DFT results

r2SCAN+rVV10 gives C11H11ClN2O4 in P21 a volume of 9.4 Å³/atom.
DFT (r2SCAN) predicts that Hf2TiNi2Pd2As4 in Pm (remark: metallic, and in good metals electrons carry most of the heat) has a bulk over shear modulus of 2.28, a longitudinal sound speed of 4.89 km/s, a transverse sound speed of 2.57 km/s, a mean sound speed of 2.87 km/s, a Debye temperature of 337 K and a minimum lattice thermal conductivity of 0.87 W/(m K).
DFT (r2SCAN) predicts that F8 Mg1 Y2 in C2/m has a calculated least direct gap of 8.20 eV.
DFT (r2SCAN) predicts that Be1 Hg1 S2 in Cm has a volume of 19.3 Å³/atom.